Calculated properties

r2SCAN run on CaPbTi2O5Se (space group Amm2) finished: volume per atom = 15.5 A^3/atom